Calculated properties

Crystal & System & Functional & Remark & Ionization energy of occupied level 5, counted from the highest, degenerate levels grouped [eV] & Ionization energy of occupied level 6, counted from the highest, degenerate levels grouped [eV] \\
\hline
gaseous B(O)Me & name: methyloxoboron & G0W0@ωB97X-D3(BJ)//ωB97X-D3(BJ) & not checked against measurements & 24.2 & 29.9 \\
gaseous BrCN & name: cyanogen bromide & G0W0@ωB97X-D3(BJ)//ωB97X-D3(BJ) & not checked against measurements & 27.1 & 29.2 \\